Simulation summary

According to LC-ωPBE-D3(BJ)/SMD//B3LYP-D4, the aqueous cleavage of the Si-H bond of Si(OH)-H on an edge of a ten-atom cage cut from silicon and capped with H, as on a (100) face (a cluster model of silicon) by F⁻ (3 additional explicit water molecules, 1 M etchant, associative mechanism) (remark: this method missed its lab check) has a Gibbs energy of activation at 25 °C taken as the largest increase from the reactants or any preceding minimum of 92.8 kJ mol⁻¹ and a log10 k (Eyring, per bond, k in s⁻¹, 25 °C, 1 M etchant) of -3.5. According to ωB97M-V/C-PCM//B3LYP-D4, the aqueous Si(NH2)3-N(CH3)2 + HF reaction (Si–N cleavage, SiCN cluster model) (3 additional explicit water molecules, 1 M etchant, associative mechanism) (remark: this method missed its lab check; ωB97M-V's Si-N barriers are far below those from measured etch rates) has a Gibbs energy of activation at 25 °C taken as the largest increase from the reactants or any preceding minimum of 22.5 kJ mol⁻¹ and a log10 k (Eyring, per bond, k in s⁻¹, 25 °C, 1 M etchant) of 8.8. According to LC-ωPBE-D3(BJ)/SMD//B3LYP-D4, the aqueous cleavage of the Si-O bond of SiF2-O in the ring SiF2O(SiH2O)2 (a cluster model of strained SiO2) by water (model with 3 extra explicit waters, reacting associatively in pure water) (remark: this method missed its lab check) has a Gibbs energy of activation at 25 °C taken as the largest increase from the reactants or any preceding minimum of 37.0 kJ mol⁻¹ and a per-bond log10 TST rate (rate in s⁻¹) in water alone at T = 25 °C of 6.3. At the ωB97M-V/SMD//B3LYP-D4 level, the aqueous-phase oxidation of SiH(OH)2-GeH3 (a cluster representing SiGe) at the Si-Ge bond by the HO2⁻ ion (+3 explicit H₂O, c(etchant) = 1 mol/L, stepwise oxidation, alternative to the most favorable path found) (remark: this method missed its lab check; ωB97M-V's barriers for Ge and SiGe are far above those from measured etch rates) shows a Gibbs energy of activation at 25 °C taken as the largest increase from the reactants or any preceding minimum of 44.6 kJ mol⁻¹. At the ωB97M-V/C-PCM//B3LYP-D4 level, SiGe cluster model Si(GeH3)F2-H undergoing Si-H oxidation by aqueous HO2⁻ (+3 explicit H₂O, c(etchant) = 1 mol/L, stepwise oxidation, alternative to the most favorable path found) (remark: this method missed its lab check; rough, as a constrained structure stands in for a saddle; probably too high, as this functional overestimates saddles with a long O-O bond) shows a Gibbs energy of activation at 25 °C taken as the largest increase from the reactants or any preceding minimum of 80.9 kJ mol⁻¹. According to r2SCAN-D4/SMD//B3LYP-D4, the cleavage of the Si–N bond of the silicon nitride cluster model Si(NHSiH3)3-NH2 by HCl in aqueous solution (3 extra explicit H2O, [preassociated etchant] = 1 M, associative mechanism) (remark: this method missed its lab check; ωB97M-V's Si-N barriers are far below those from measured etch rates) has a Gibbs energy of activation at 25 °C taken as the largest increase from the reactants or any preceding minimum of 62.0 kJ mol⁻¹ and a log10 of the Eyring rate constant per bond (s⁻¹) at 25 °C and 1 M preassociated etchant of 1.9. At the LC-ωPBE-D3(BJ)/SMD//B3LYP-D4 level, the aqueous Al(OH)F(H2O)-OAl(OH)2(H2O) + H2O2 reaction (Al–O cleaved, etchant O–O bond preserved, Al2O3 cluster model) (3 additional explicit water molecules, 1 M etchant, pathway in which the metal first binds the incoming group) (remark: this method missed its lab check; the metal has fewer neighbors than in many solids, so may react far more easily than its film; the metal may hold too few waters; ωB97M-V's barriers on metals are below measured ones; forms with a further bridge, which can be much lower, were left out) shows a Gibbs energy of activation at 25 °C taken as the largest increase from the reactants or any preceding minimum of 41.9 kJ mol⁻¹ and a log10 k (Eyring, per bond, k in s⁻¹, 25 °C, 1 M etchant) of 5.5. According to ωB97M-V/C-PCM//B3LYP-D4, the aqueous cleavage of the Si-N bond of Si(NHSiH3)2(OH)-NHSiH3 (a cluster model of silicon nitride) by H3PO4 with H3O⁺ (3 further explicit waters, etchant at 1 mol/L, its parts already together, a second alternative to the lowest path found, associative path) (remark: this method missed its lab check; ωB97M-V's Si-N barriers are far below those from measured etch rates) has a Gibbs energy of activation at 25 °C taken as the largest increase from the reactants or any preceding minimum of 41.1 kJ mol⁻¹. According to ωB97M-V/SMD//B3LYP-D4, neutral Si–O bond hydrolysis in Si(OH)F2–OSi(OH)3 (SiO2 cluster model) in water (model with 3 extra explicit waters, reacting associatively in pure water) (remark: this method missed its lab check) has a Gibbs energy of activation at 25 °C taken as the largest increase from the reactants or any preceding minimum of 37.4 kJ mol⁻¹ and a per-bond log10 TST rate (rate in s⁻¹) in water alone at T = 25 °C of 6.2. According to LC-ωPBE-D3(BJ)/SMD//B3LYP-D4, Si–O bond cleavage in SiF3-OSiH3 (a cluster model of SiO2) by H2F3⁻ in aqueous solution (3 additional explicit water molecules, 1 M etchant, associative mechanism) (remark: this method missed its lab check) has a Gibbs energy of activation at 25 °C taken as the largest increase from the reactants or any preceding minimum of 33.7 kJ mol⁻¹ and a log10 k (Eyring, per bond, k in s⁻¹, 25 °C, 1 M etchant) of 6.9. At the LC-ωPBE-D3(BJ)/SMD//B3LYP-D4 level, Si–Si bond oxidation by H2O2 in the presence of HF in water (Si(SiH3)F2-SiH3 cluster model of Si) (+3 explicit H2O, [preassociated etchant] = 1 M, stepwise oxidation) (remark: this method missed its lab check) shows a Gibbs energy of activation at 25 °C taken as the largest increase from the reactants or any preceding minimum of 83.8 kJ mol⁻¹ and a log10 of the Eyring rate constant per bond (s⁻¹) at 25 °C and 1 M preassociated etchant of -1.9. At the ωB97M-V/C-PCM//B3LYP-D4 level, neutral Ge–Sn bond hydrolysis in GeH2(OH)–SnH3 (GeSn cluster model) in water (+3 explicit H2O, pure H2O, direct, no adduct) (remark: this method missed its lab check) shows a Gibbs energy of activation at 25 °C taken as the largest increase from the reactants or any preceding minimum of 123.9 kJ mol⁻¹ and a per-bond log10 TST rate (rate in s⁻¹) in water alone at T = 25 °C of -8.9. At the ωB97M-V/SMD//B3LYP-D4 level, the wet-etch step in which aqueous HF2⁻ and NH4⁺ together break the Si-O bond of the SiO2 model Si(OSiH3)F2-OSiH3 (3 extra explicit H2O, [preassociated etchant] = 1 M, associative mechanism) (remark: this method missed its lab check) shows a Gibbs energy of activation at 25 °C taken as the largest increase from the reactants or any preceding minimum of 27.8 kJ mol⁻¹ and a log10 of the Eyring rate constant per bond (s⁻¹) at 25 °C and 1 M preassociated etchant of 7.9. According to r2SCAN-D4/SMD//B3LYP-D4, Si–N bond cleavage by F⁻ in the silicon nitride cluster model Si(OH)F2-NHSiH3 in aqueous solution (microsolvated by 3 extra waters, 1 mol/L etchant, associative route, not the most favorable path found) (remark: this method missed its lab check; ωB97M-V's Si-N barriers are far below those from measured etch rates) has a Gibbs energy of activation at 25 °C taken as the largest increase from the reactants or any preceding minimum of 51.4 kJ mol⁻¹. According to ωB97M-V/C-PCM//B3LYP-D4, the F⁻-facilitated Si–Si hydrolysis step in aqueous silicon etching (cluster model Si(SiH3)F2-SiH3) (microsolvated by 3 extra waters, 1 mol/L etchant, associative route, not the most favorable path found) (remark: this method missed its lab check) has a Gibbs energy of activation at 25 °C taken as the largest increase from the reactants or any preceding minimum of 63.0 kJ mol⁻¹. At the ωB97M-V/C-PCM//B3LYP-D4 level, the aqueous Ge(OH)3-Cl + H2O reaction (Ge-Cl cleavage) (model with 3 extra explicit waters, reacting associatively in pure water) (remark: this method missed its lab check) shows a Gibbs energy of activation at 25 °C taken as the largest increase from the reactants or any preceding minimum of 27.3 kJ mol⁻¹ and a per-bond log10 TST rate (rate in s⁻¹) in water alone at T = 25 °C of 8.0.